First-principles data

Ge1 Mn7 [Fm3̄m]; TM; magnetic moment 3.01 Bohr magnetons per atom
Cu2Cr3SbSe8 [R-3m], spins parallel; OFR2; magnetic moment 0.59 Bohr magnetons per atom
CrVO4 [C2/m]; HSE; magnetic moment 0.50 Bohr magnetons per atom
Ce2 Cl2 Ge1 [P3̄m1], under 6 GPa; PBEsol+SOC; magnetic moment 0.33 Bohr magnetons per atom
Fe1 Re5 [Cmmm]; GGA-PBEsol (remark: doubtful: two programs disagree under PBEsol); magnetic moment 0.11 Bohr magnetons per atom
FeAl [Pm-3m], +0.8% biaxial strain in the (111) plane; r²SCAN (remark: doubtful: the cell's symmetry or starting geometry may have kept it from a lower structure); magnetic moment 1.05 Bohr magnetons per atom
Al1 Cu4 Ni2 [R3m], -0.8% (0001) biaxial strain; HSE; magnetic moment 0.17 Bohr magnetons per atom
Mn2SnSe4 [I-42m]; GGA-PBEsol; magnetic moment 0.00 Bohr magnetons per atom